Calculated properties

Formula, Case, Theory, Remark, Areal number density of film O to electrode Ir contacts [per nm²], Shortest contact distance between film O and electrode Ir atoms [angstrom], Average O(film)–Ir(electrode) bond length [angstrom], Areal number density of film Zr to electrode Ir contacts [per nm²], Shortest contact distance between film Zr and electrode Ir atoms [angstrom], Average Zr(film)–Ir(electrode) bond length [angstrom]
"shorted PbZr0.5Ti0.5O3-based FeCAP (P4mm phase, (001) orientation) with Ir(001) electrodes", "16 cation planes thick, ending in (Zr,Ti)O2 below and PbO above, ordered alloy, fcc Ir strained to fit the film, abrupt single-domain model, polarized toward the top interface, at the interface that the polarization points away from", r2SCAN+rVV10, not checked against measurements, 12.6, 2.03, 2.03, 12.6, 3.03, 3.04